formula & case & method & length of the breaking Hf–N bond [Å] & Hf-N Mayer bond order (breaking bond) & length of the breaking Si–H bond [Å] & Si-H Mayer bond order (breaking bond) & forming Hf–H bond length [Å] & Hf–H Mayer bond order (forming bond) \\
\hline
the transition state of the gas-phase ligand exchange Hf(N(CH3)2)3Cp + Si2H6 → HfH(N(CH3)2)2Cp + CH3N(CH3)SiH2SiH3 & singlet path & ωB97X-D3(BJ) & 2.14 & 0.71 & 1.49 & 0.77 & 2.33 & 0.17 \\